First-principles data

- F<sub>5</sub>GdK<sub>2</sub> (Pnma, orthorhombic): r²SCAN and HSE06 ν of the strongest IR band 341 cm⁻¹, intensity of the strongest IR band 220 km/mol, summed IR intensity ΣI_IR 1610 km/mol, maximum polar-mode LO frequency ω<sub>LO</sub> 444 cm⁻¹
- α-Li<sub>2</sub>MnS<sub>4</sub>Sn: r²SCAN and HSE06 ν of the strongest IR band 350 cm⁻¹, intensity of the strongest IR band 442 km/mol, summed IR intensity ΣI_IR 2568 km/mol, maximum polar-mode LO frequency ω<sub>LO</sub> 421 cm⁻¹
- As<sub>2</sub>CaFeO<sub>10</sub>Zn (P-1, triclinic): r²SCAN+U and HSE06 ν of the strongest IR band 698 cm⁻¹, intensity of the strongest IR band 1588 km/mol, summed IR intensity ΣI_IR 8522 km/mol, maximum polar-mode LO frequency ω<sub>LO</sub> 962 cm⁻¹
- Se<sub>3</sub>Tl<sub>2</sub>Zr (P2<sub>1</sub>/m, monoclinic): r²SCAN+rVV10 and r²SCAN ν of the strongest IR band 115 cm⁻¹, intensity of the strongest IR band 916 km/mol, summed IR intensity ΣI_IR 2184 km/mol, maximum polar-mode LO frequency ω<sub>LO</sub> 249 cm⁻¹
- Mg3ZnO4 (P-43m): r2SCAN ν of the strongest IR band 527 cm⁻¹, intensity of the strongest IR band 1839 km/mol, summed IR intensity ΣI_IR 4013 km/mol, maximum polar-mode LO frequency ω<sub>LO</sub> 690 cm⁻¹
- CFN<sub>2</sub>Y (P2<sub>1</sub>/m, monoclinic): r2SCAN ν of the strongest IR band 2098 cm⁻¹, intensity of the strongest IR band 3955 km/mol, summed IR intensity ΣI_IR 5696 km/mol, maximum polar-mode LO frequency ω<sub>LO</sub> 2248 cm⁻¹
- LN-type O<sub>3</sub>TiZn: r2SCAN ν of the strongest IR band 342 cm⁻¹, intensity of the strongest IR band 2235 km/mol, summed IR intensity ΣI_IR 7079 km/mol, maximum polar-mode LO frequency ω<sub>LO</sub> 790 cm⁻¹
- Ca<sub>2</sub>N<sub>4</sub>SrW (Pmn2<sub>1</sub>, orthorhombic): r2SCAN ν of the strongest IR band 682 cm⁻¹, intensity of the strongest IR band 2069 km/mol, summed IR intensity ΣI_IR 7663 km/mol, maximum polar-mode LO frequency ω<sub>LO</sub> 894 cm⁻¹